Computed values

Formula	Case	Theory	Remark	Result
the reaction Mo(CH2CHCH2)Cp(CO)2* → Mo(CH2CCH2)Cp(CO)2* + H* on Mo(321) precovered with 10.8 NH per nm²	1.67 nm² cell	RPBE//rev-vdW-DF2	an adsorbed state may be short-lived; it may split as it lands; the reactant is unbound in this method, so this means little	activation barrier from the adsorbed reactant 1.54 eV
dissociation of adsorbed CH3 into adsorbed CH2 and H on Ru(10-15) with 7.4 preadsorbed CH3 per nm²	1.35 nm² cell	rev-vdW-DF2	this method missed its lab check on clean surfaces' barriers	activation barrier from the adsorbed reactant 0.40 eV; reverse activation barrier from the separately adsorbed products 0.64 eV; energy of the transition state less that on the clean surface, both relative to the gas 0.76 eV
N2O(ads) → NO(ads) + N(ads) on Rh(111) at a Cl precoverage of 6.0 nm⁻²	1.01 nm² cell	r²SCAN+rVV10//rev-vdW-DF2	the same calculation in rev-vdW-DF2 missed its lab check on clean surfaces' barriers; the barrier may be too high, as the path starts above the reactants' lowest state; the slab's lower magnetic state isn't used	activation barrier from the adsorbed reactant 0.73 eV; reverse activation barrier from the separately adsorbed products 1.83 eV; energy of the transition state relative to the gas-phase reactant 0.08 eV; energy of the transition state less that on the clean surface, both relative to the gas 0.71 eV
decomposition of surface-bound CHC(CF3)O to surface-bound CC(CF3)O and hydrogen adatom on Ir(100)	-	optB88-vdW//rev-vdW-DF2	the same calculation in rev-vdW-DF2 missed its lab check	activation barrier from the adsorbed reactant 1.02 eV